Simulation summary

r²SCAN predicts that NiSi (nickel silicide) (#62) (isostructural with MnP, axes chosen so that b < a < c, one-dimensional strain normal to (010), lateral dimensions held constant) (remark: past the first instability in r2SCAN) has a stored elastic energy at 37.5% elongation of 738.2 meV per atom. r²SCAN predicts that ZrSi2 (zirconium silicide) (#63) (C49 structure, axes c < a < b, in tension along [001], other stresses relaxed) has a stored elastic energy at 1% elongation of 1.3 meV per atom, a stored elastic energy at 2.5% elongation of 8.0 meV per atom, a stored elastic energy at 5% elongation of 31.0 meV per atom and a stored elastic energy at 7.5% elongation of 65.8 meV per atom. r²SCAN predicts that Be (#194) (sheared along [2-1-10] on (0001), cell otherwise free to relax) has a strain energy at 17.5% shear strain of 110.8 meV per atom, a strain energy at 19.2% shear strain of 128.1 meV per atom and a strain energy at 21% shear strain of 144.5 meV per atom. r²SCAN gives WC (tungsten carbide) (#187) (WC structure, strained along the (11-20) normal, in-plane lattice vectors fixed) a stored elastic energy at 36% elongation of 1416.3 meV per atom. r²SCAN gives an ordered alloy with Ge substituting for 1 of 8 Ga atoms in GaAs (gallium arsenide) (#216) (neutral Ga7GeAs8 supercell, space group F-43m, (111)[11-2] shear, all other stress components relaxed) a strain energy at 42% shear strain of 220.2 meV per atom, a strain energy at 45.5% shear strain of 249.8 meV per atom and a strain energy at 49% shear strain of 278.5 meV per atom. r²SCAN gives the Al-Sc compound Al3Sc (#221) (L1₂ structure, uniaxial deformation normal to (100) with the transverse lattice parameters held fixed) a stored elastic energy at 1.2% elongation of 1.5 meV per atom, a stored elastic energy at 3% elongation of 9.3 meV per atom, a stored elastic energy at 6% elongation of 35.0 meV per atom, a stored elastic energy at 9% elongation of 73.4 meV per atom and a stored elastic energy at 12% elongation of 120.4 meV per atom.